First-principles data

formula; space group; system; method; remark; result
AgCdInSe₃; Cm; -; MACE-MPA-0+D3(BJ) (machine-learned potential); -; energy of formation -0.44 eV per atom
Ca₂NiCu; R3m; (112̄0) surface, 4.0 Å film; PBEsol; -; surface energy 0.89 J/m²
Pd₃Au₂Al; Cmmm; -; PBEsol; -; volume 15.2 Å³ per atom
BaZn2AlGa4; Immm; -; r2SCAN; -; "density 5.954 g/cm³; mean distance to the nearest neighbour 2.673 Å; lattice constant a 4.295 Å; lattice constant b 7.156 Å; lattice constant c 10.42 Å; mean distance from Al to its 2 nearest neighbours 2.553 Å"
Ba2SnBi2; Cmc21; (100) surface, 7.0 Å film; HISS; -; computed band gap 0.36 eV
Rh₇Ni₂; P3̄1m; -; HSE06; -; net moment 0.51 μB per atom
LaAu₃In₄; P4/mmm; neutral In interstitial (Inᵢ), 32-atom cell; r2SCAN+D3(BJ)-ATM; -; density of states within about 0.4 eV of the Fermi level 0.342 states/eV per atom
Cu2HfSe3; C2/m; (110) surface, 7.5 Å film; PBEsol; -; ionization potential 5.26 eV
HfTi₉Ge₆; P312; C dopant on a Ge site (C_Ge), 1 in 12; SOGGA; -; density of states within about 0.4 eV of the Fermi level 0.758 states/eV per atom
PdGa₃; Cmcm; (100) surface, 8.5 Å film; HSE06; doubtful: it includes the strain energy of another functional's geometry; surface energy 0.89 J/m²
Y₆ZnTe₃S₂; C2/m; I dopant on a Te site (I_Te) (site 1 of 2), 1 in 9; PBEsol; -; substitution energy 0.68 eV
Ag2CrO2; P-3m1; (10-10) surface, 5.0 Å film; PBEsol+U; -; "density of states within about 0.2 eV of the Fermi level 0.303 states/eV per atom; spin polarisation near the Fermi level 66.42 %; largest spin moment on one atom 2.838 μB"
SnSb₃; R3̄m; Pb dopant on a Sb site (Pb_Sb), 1 in 24; r2SCAN; -; density of states within about 0.4 eV of the Fermi level 0.345 states/eV per atom
WMoRuIr; Pmmm; neutral Ru on the Mo site (Ru_Mo), 32-atom cell; HSE06; -; density of states within about 0.4 eV of the Fermi level 0.565 states/eV per atom
Ta₃NbRu₅Co; Cm; -; PET-OMat-S (machine-learned potential); -; energy of formation -0.26 eV per atom
Ca₄LaSe₅; I4/mmm; neutral vacant Se site (Va_Se) (next to 2 Ca and 4 La), 30-atom cell, from the pure elements; r2SCAN; -; defect formation energy 5.26 eV
Cu2HgSnSeTe3; Cm; As substituting for Se, 1 in 4; GAM; -; density of states within about 0.4 eV of the Fermi level 0.280 states/eV per atom
HgPF6Br; P1; -; PET-MAD-S 1.6+D3(BJ) (machine-learned potential); -; bulk modulus 24 GPa
KBO₂ (potassium metaborate); R3̄c; neutral vacant O site (Va_O) (6-fold site), 48-atom cell, from the pure elements; r2SCAN+D4; -; defect formation energy 6.62 eV
RuNiAl; Cmcm; (001) surface, 5.7 Å film; PBEsol; -; density of states within about 0.2 eV of the Fermi level 1.097 states/eV per atom
Pb₄Cd₂TeSSe₄; C2; -; HSE06; -; "density 7.620 g/cm³; mean distance to the nearest neighbour 2.877 Å; lattice constant a 7.473 Å; lattice constant b 12.79 Å; lattice constant c 7.453 Å; β of the conventional cell 110.6 °"
BaIn₂Te₄; I422; (100) surface, 16.9 Å film; PBEsol; -; surface energy 0.22 J/m²
inverse perovskite Ba₃GeO; Pnma; (001) surface, 14.9 Å film; HSE06; -; surface energy 0.43 J/m²
Ca₂PtO₄; Cmmm; neutral vacant Ca site (Va_Ca), 28-atom cell; r2SCAN; -; "net spin moment of the cell 1.948 μB; largest spin moment on one atom 0.193 μB"